Crystal & Space group & System & Method & Remark & Result \\
\hline
Ge7C & P-43m & neutral C vacancy, 32-atom cell, C-rich & optB88-vdW & doubtful: it includes the strain energy of another functional's geometry & ΔE$_f$ -0.63 eV \\
hexagonal Hf$_2$S & P6$_3$/mmc & Cd dopant on a Hf site ($\mathrm{Cd_{Hf}}$), substitution level 1/16 & DFT (r2SCAN) & - & unit cell dimension a 3.378 angstrom; lattice parameter c 11.83 angstrom; avg. dopant–NN distance (3 neighbors) 2.884 angstrom; ΔV/V (per-atom volumes) 0.506 % \\
cubic NiInSb & F$\bar{4}$3m & (110) facet, 4.4-Å-thick slab & hybrid DFT (HSE06) & doubtful & vacuum work function 4.29 eV \\
tetragonal InLaMgSr & P4mm & (110) facet, 5.6-Å-thick slab & r²SCAN+SOC & - & vacuum work function 2.84 eV \\